{"formula": "pseudomorphic V on Ta(100)", "xc": "rev-vdW-DF2", "remark": "the same calculation in r2SCAN+rVV10 missed its lab check on wetting; the program warned about an electronic state", "binding energy per atom of the first monolayer relative to free atoms (positive = bound) [eV]": 5.52}
{"formula": "pseudomorphic V on Au(100)", "xc": "GGA-PBEsol", "remark": "the same calculation in r2SCAN+rVV10 missed its lab check on wetting; the program warned about an electronic state", "binding energy per atom of the first monolayer relative to free atoms (positive = bound) [eV]": 4.76}
{"formula": "Pd on W(100) in pseudomorphic registry", "xc": "RPBE", "remark": "the same calculation in r2SCAN+rVV10 missed its lab check on wetting", "binding energy per atom of the first monolayer relative to free atoms (positive = bound) [eV]": 4.31, "energy per atom to bury the first monolayer beneath the top substrate layer [eV]": 2.52}
{"formula": "Co on Ir(111) in pseudomorphic registry", "xc": "r2SCAN+rVV10", "remark": "this method missed its lab check on wetting", "binding energy per atom of the first monolayer relative to free atoms (positive = bound) [eV]": 4.84, "energy per atom to bury the first monolayer beneath the top substrate layer [eV]": -0.21}
{"formula": "V on Al(100) in pseudomorphic registry", "xc": "rev-vdW-DF2", "remark": "the same calculation in r2SCAN+rVV10 missed its lab check on wetting; the program warned about an electronic state", "binding energy per atom of the first monolayer relative to free atoms (positive = bound) [eV]": 4.56}
{"formula": "pseudomorphic Nb overlayer on bare WC(0001)-W", "xc": "GGA-PBEsol", "remark": "the same calculation in r2SCAN+rVV10 missed its lab check on wetting; the program warned about an electronic state", "binding energy per atom of the first monolayer relative to free atoms (positive = bound) [eV]": 7.77}
{"formula": "coherent Pb/TaC(100) film-substrate system, with Pb strained to the bare substrate", "xc": "GGA-PBEsol", "remark": "the same calculation in r2SCAN+rVV10 missed its lab check on wetting; the program warned about an electronic state", "binding energy per atom of the first monolayer relative to free atoms (positive = bound) [eV]": 3.33}
{"formula": "pseudomorphic V on bare TiC(100)", "xc": "rev-vdW-DF2", "remark": "the same calculation in r2SCAN+rVV10 missed its lab check on wetting; the program warned about an electronic state", "binding energy per atom of the first monolayer relative to free atoms (positive = bound) [eV]": 4.58}
{"formula": "Cu grown pseudomorphically on fcc Co(111)", "xc": "r2SCAN+rVV10 in VASP", "remark": "this method missed its lab check on wetting", "binding energy per atom of the first monolayer relative to free atoms (positive = bound) [eV]": 4.23, "energy per atom to bury the first monolayer beneath the top substrate layer [eV]": 0.42}
{"formula": "Pt on Mg(0001) in pseudomorphic registry", "xc": "rev-vdW-DF2", "remark": "the same calculation in r2SCAN+rVV10 missed its lab check on wetting; the program warned about an electronic state", "binding energy per atom of the first monolayer relative to free atoms (positive = bound) [eV]": 5.89}
{"formula": "Co on Pt(100) in pseudomorphic registry", "xc": "r2SCAN+rVV10", "remark": "this method missed its lab check on wetting", "binding energy per atom of the first monolayer relative to free atoms (positive = bound) [eV]": 4.94, "energy per atom to bury the first monolayer beneath the top substrate layer [eV]": -0.57}
{"formula": "coherent Pt/TaC(100) film-substrate system, with Pt strained to the bare substrate", "xc": "GGA-PBEsol", "remark": "the same calculation in r2SCAN+rVV10 missed its lab check on wetting; the program warned about an electronic state", "binding energy per atom of the first monolayer relative to free atoms (positive = bound) [eV]": 5.91}
{"formula": "V on Pd(100) in pseudomorphic registry", "xc": "GGA-PBEsol", "remark": "the same calculation in r2SCAN+rVV10 missed its lab check on wetting; the program warned about an electronic state", "binding energy per atom of the first monolayer relative to free atoms (positive = bound) [eV]": 5.60}
{"formula": "Pt on Al(110) in pseudomorphic registry", "xc": "GGA-PBEsol", "remark": "the same calculation in r2SCAN+rVV10 missed its lab check on wetting; the program warned about an electronic state; the first layer mixes with or tears the substrate; includes a change of the substrate itself", "binding energy per atom of the first monolayer relative to free atoms (positive = bound) [eV]": 8.44}
{"formula": "Nb on Os(0001) in pseudomorphic registry", "xc": "rev-vdW-DF2", "remark": "the same calculation in r2SCAN+rVV10 missed its lab check on wetting; the program warned about an electronic state", "binding energy per atom of the first monolayer relative to free atoms (positive = bound) [eV]": 7.45}
{"formula": "Pd on Hf(0001) in pseudomorphic registry", "xc": "r2SCAN+rVV10", "remark": "this method missed its lab check on wetting; the slab's magnetism may be an artefact", "binding energy per atom of the first monolayer relative to free atoms (positive = bound) [eV]": 5.62, "energy per atom to bury the first monolayer beneath the top substrate layer [eV]": 0.60}
{"formula": "coherently strained Co film on clean Ta-terminated θ-TaN(0001)", "xc": "r2SCAN+rVV10", "remark": "this method missed its lab check on wetting; the slab's magnetism may be an artefact", "binding energy per atom of the first monolayer relative to free atoms (positive = bound) [eV]": 5.03}
{"formula": "pseudomorphic Pt on Ta(100)", "xc": "rev-vdW-DF2", "remark": "the same calculation in r2SCAN+rVV10 missed its lab check on wetting; the program warned about an electronic state", "binding energy per atom of the first monolayer relative to free atoms (positive = bound) [eV]": 7.64}